[r2SCAN meta-GGA] (011)-oriented Y2Ru2In surface [Immm], terminated by YRu over YRu: work function = 3.4 eV
[r2SCAN meta-GGA] (001)-oriented Ba2PtZn3 surface [Fmmm], terminated by half a layer of Ba over 2 Zn: work function = 2.0 eV
[r2SCAN meta-GGA] (10-11)-oriented Zr2Co3Sn2 surface [R3m], terminated by Zr over Co, Sn, Co, Zr and Co: work function = 3.3 eV
[r2SCAN meta-GGA] (110)-oriented Ti3Zn3N surface [Fd-3m], terminated by Zn over 2 Ti: work function = 3.9 eV
[r2SCAN meta-GGA] (001)-oriented Mn3Co4Ga surface [I4/mmm], terminated by 2 Co over 2 Mn: work function = 4.2 eV
[r2SCAN meta-GGA] (001)-oriented LaMnCoGe2 surface [I-4m2], terminated by half a layer of La over Ge: work function = 2.1 eV
[r2SCAN meta-GGA] (100)-oriented ScCoGe surface [Pnma], terminated by Sc over Co: work function = 2.8 eV
[r2SCAN meta-GGA] Y6P2TeSe3 [C2/m], (001) surface, ending in Te over Y: work function = 4.1 eV
[r2SCAN meta-GGA] (110)-oriented antiperovskite Tb3InN surface, terminated by TbInN over 2 Tb: work function = 3.1 eV
[r2SCAN meta-GGA] (100)-oriented Pd5SnSi surface [P4/mmm], terminated by half a layer of Pd2Sn over Pd3Si: work function = 4.5 eV
[r2SCAN meta-GGA] (111)-oriented L21 YCu2In surface, terminated by Y over Cu: work function = 2.6 eV
[r2SCAN meta-GGA] (101)-oriented RuSi4P4 surface [P1], terminated by Si over P: work function = 4.8 eV